Calculated properties

With GGA-PBEsol, we obtain for one adsorbed Si atom on an Mo(110) substrate (remark: the same calculation in r2SCAN+rVV10 missed its lab check on barriers) a hopping diffusion barrier in the easiest direction of 0.741 eV.
With HSE, we obtain for Mg on Al's site in wurtzite AlN [P63mc] (charge -1) a distance from Mg to N (the 3 nearest N) of 2.01 Å, a stretching force constant between Mg and N (the 3 nearest N) of 6.9 eV/Å², a distance from Mg to N (the 4th nearest N) of 2.04 Å and a stretching force constant between Mg and N (the 4th nearest N) of 5.4 eV/Å².
Calculations on interstitial Ti (Ti_{i}) in wurtzite cadmium sulfide (growth conditions chosen to minimise the dopant's formation energy, Ti chemical potential -1.84 eV referenced to the element) with r2SCAN+rVV10 with HSE06 band edges (remark: a lower state may be missing; not checked against measurements) yield a formation energy with Fermi level at valence band top (charge +2) of -0.79 eV and a formation energy with Fermi level in mid gap of 1.44 eV.
Calculations on O migration by the vacancy mechanism in rock-salt ZrN [Fm-3m] (path: the lowest for long-range travel, on N's site, paired with a vacancy of N) with GGA-PBEsol (remark: a rival form or path lies close; not checked against measurements) yield a migration barrier at a hydrostatic volume change of -1.5% of 3.807 eV, a migration barrier at a hydrostatic volume change of +1.5% of 3.451 eV, a migration barrier at -2% biaxial strain in the (001) plane in the most favourable orientation of 3.821 eV, a migration barrier at +2% biaxial strain in the (001) plane in the most favourable orientation of 2.990 eV, a migration barrier at -1% strain under uniaxial stress along [100] in the most favourable orientation of 3.603 eV and a migration barrier at +1% strain under uniaxial stress along [100] in the most favourable orientation of 3.495 eV.
With ωB97M-V/SMD//B3LYP-D4, we obtain for H2PO4⁻-mediated Zr–O bond scission in the ZrO2 model cluster Zr(OH)3-OZr(OH)3 in water (3 additional explicit waters, etchant concentration 1 mol/L, via initial coordination of the entering group to the metal) (remark: this method missed its lab check; includes the metal's uptake of water; the metal may hold too few waters; forms with a further bridge, which can be much lower, were left out) a Gibbs energy of the third intermediate relative to the separated reactants (with the bond whole and a new group other than water on the metal, 25 °C) of -129.6 kJ/mol, a Gibbs energy of the fourth transition state relative to the separated reactants (Zr-O breaks, 25 °C) of -75.7 kJ/mol and a Gibbs energy of the product complex relative to the separated reactants (25 °C) of -79.8 kJ/mol.
With transition-state theory on r2SCAN+rVV10, we obtain for MoO2Cl2 adsorbed on a full inhibitor layer of trimethoxy(phenyl)silane (bound by SiPh(OMe)3 → SiC8H11O2* + CH3O*; 1.1 per nm²) on TiN(100) (clean surface) (1.78 nm² of surface per supercell) (remark: not checked against measurements; its electronic state is in doubt; with estimated vibrations) a Arrhenius activation energy of molecular desorption (400 °C) of 5.15 eV, a log10 of the prefactor of molecular desorption in s⁻¹ (400 °C) of 19.1, a log10 of the rate constant of molecular desorption in s⁻¹ (250 °C) of -30.5, a log10 of the rate constant of molecular desorption in s⁻¹ (400 °C) of -19.5 and a log10 of the rate constant of molecular desorption in s⁻¹ (550 °C) of -12.4.
Calculations on SiCl3OC(CH3)(CHC(CH3)(O))(ads) → SiCl2OC(CH3)(CHC(CH3)(O))(ads) + Cl(ads) on NiSi(111) (Ni/Si-terminated) with harmonic transition-state theory on RPBE//rev-vdW-DF2 (remark: the saddle is mainly another motion than the bond's breaking) yield a log10 of the reaction probability per collision from the gas (300 °C) of -13.9.
With B2GP-PLYP-D3(BJ)//ωB97X-D3(BJ), we obtain for the dissociation of TiCl2(NH2)2 into TiCl(NH2)2 and Cl in the gas phase (remark: not checked against measurements) a bond dissociation energy at 0 K of 4.36 eV.
With transition-state theory on r2SCAN+rVV10, we obtain for one NO molecule in amorphous SiOCN with 11% H (modelled as Si40O40N18C10H14) (at one cell's bottleneck, in a ring of 8 Si, 1 C, 2 N and 5 O atoms, centred 2.2 Å from the nearest atom of the undisturbed glass, closest contact O to H 2.24 Å) (remark: not checked against measurements; the glass is a bond-switching model; the search can miss sites where the gas takes an electron or reacts; the top is approximate, as no saddle converged; uncertain by an order of magnitude or more; a real film may be far more permeable) a log10 of the permeability in mol/(m s Pa) (that cell's, dilute gas, 200 °C) of -16.2 and a log10 of the permeability in mol/(m s Pa) (that cell's, dilute gas, 400 °C) of -15.8.
Calculations on an oxygen–silicon divacancy (V_{O}–V_{Si}) in hafnon (hafnium silicate) (charge -1, spin 1/2, about C1 symmetry, nucleus: Hf with 8 O at 1.92 to 2.37 Å, 4.48 Å from the atom with the most spin) with PBEsol on HSE06 geometries (remark: this charge is never the stable one; the isotropic part lacks core polarization) yield an isotropic ¹⁷⁷Hf hyperfine coupling a of 15.0 MHz and an axial ¹⁷⁷Hf hyperfine coupling b (A∥ = a + 2b) of 1.98 MHz.
Calculations on β-Ga2O3 (space group C2/m) doped with 6.3×10²⁰ cm⁻³ Mo substituting for 1.67% of the Ga (neutral impurity under periodic boundary conditions, site surrounded by 6 O, cell held at the undoped r2SCAN lattice, without spin-orbit coupling) with r²SCAN (remark: not checked against measurements) yield a shift of the valence band edge on doping (aligned at the host's cores) of -0.013 eV, a spectral weight kept by the valence band edge of 99 %, a share of the valence band edge on Mo of 0.0 %, a spin splitting of the valence band edge (minority minus majority) of 0.009 eV, a shift of the conduction band edge on doping (aligned at the host's cores) of 0.055 eV and a spectral weight kept by the conduction band edge of 97 %.
With DD-PBE0, we obtain for a substitutional fluorine impurity (F_O) in amorphous InGaZnO4 prepared by melt quenching at 3 K/ps (Fermi level at Ec, reference states 1/2 F2 and 1/2 O2, first shell of the O site before defect formation: Zn 2.02 Å, In 2.07 Å, Zn 2.10 Å, In 2.12 Å) (remark: a learned potential made the glass; not checked against measurements; one site in one model) a formation energy (charge +1) of -0.57 eV.